Compound; Space group; Case; Method; Remark; Net spin on the atom (in its Voronoi cell) [electrons]
baddeleyite-type HfO2; -; pair made of Ti replacing Hf and Zr replacing Hf, charge +1, spin 1/2, about C1 symmetry, nucleus: Ti with 7 O at 1.88 to 2.24 Å, part of the defect, 2.06 Å from the atom with the most spin; DD-PBE0 on HSE06 geometries; -; -0.035
4H-SiC; P63mc; Re on Si's site, 4H polytype, charge 0, spin 1/2, on the hexagonal site of Si, about Cs symmetry, nucleus: Si with 4 C at 1.86 to 1.89 Å, 3.11 Å from the atom with the most spin; DD-PBE0 on HSE06 geometries; a mean over unlike nuclei or directions; 0.016